Q: What does ωB97X-D3(BJ) give for gaseous Si(OMe)3(OCH2CF3) (name: trimethoxy(2,2,2-trifluoroethoxy)silane)?
A: The shortest Si-O distance (center to ligand) is 1.627 Å, the longest Si-O distance (center to ligand) is 1.641 Å, the smallest O-Si-O angle is 106 degrees and the largest O-Si-O angle is 115 degrees.

Task: estimate the ωB97X-D3(BJ) result for gaseous Si(OMe)3(StBu)⁻ (doublet, in loosely held pieces, anion of: (tert-butanethiolato)trimethoxysilane).
Answer: shortest Si-O distance 1.670 Å and Si-S distance 2.009 Å

Task: estimate the PBE0-D3(BJ) result for gaseous Si(OMe)3(OSiMe3).
Answer: shortest Si-O distance (centre to ligand) 1.612 Å, longest Si-O distance (centre to ligand) 1.628 Å, intrinsic atomic orbital charge on the central Si 1.82 e and Bader charge on the central Si 3.28 e

Task: estimate the ωB97X-D3(BJ) result for gaseous Si(OH)(OEt)2 (name: diethoxo(hydroxo)silicon).
Answer: shortest Si-O distance (center to ligand) 1.640 Å, longest Si-O distance (center to ligand) 1.652 Å, smallest O-Si-O angle 107 degrees and largest O-Si-O angle 110 degrees

Q: What does ωB97X-D3(BJ) give for gaseous Si(OH)2(OEt) (name: ethoxodihydroxosilicon)?
A: The shortest Si-O distance (center to ligand) is 1.635 Å, the longest Si-O distance (center to ligand) is 1.648 Å, the smallest O-Si-O angle is 108 degrees and the largest O-Si-O angle is 109 degrees.

Q: What does ωB97X-D3(BJ) give for gaseous SiOCl(OH)⁻ (doublet, anion of: chloro(hydroxo)oxosilicon)?
A: The shortest Si-O distance (center to ligand) is 1.553 Å, the longest Si-O distance (center to ligand) is 1.695 Å, the Si-Cl distance is 2.181 Å, the smallest Cl-Si-O angle is 101 degrees, the largest Cl-Si-O angle is 116 degrees and the O-Si-O angle is 115 degrees.